According to DFT-PBEsol, K4Ag2SbBi (Amm2) has a transverse elastic wave velocity in the polycrystal of 1.478 km/s and a Debye temperature derived from elastic moduli of 151.8 K. According to PET-OMat-S (machine-learned potential), monoclinic Zr4Pt4SiGe3 (Pm, #6) has a transverse elastic wave velocity in the polycrystal of 2.625 km/s and a Debye temperature derived from elastic moduli of 338.3 K. According to DFT-PBEsol, InGa3P2Sb2 (C2) has a transverse elastic wave velocity in the polycrystal of 2.632 km/s and a Debye temperature derived from elastic moduli of 297.0 K. At the DFT (r2SCAN) level, tetragonal Mn4FePtNi4 (P4/m, #83) shows a transverse elastic wave velocity in the polycrystal of 2.882 km/s and a Debye temperature derived from elastic moduli of 410.1 K.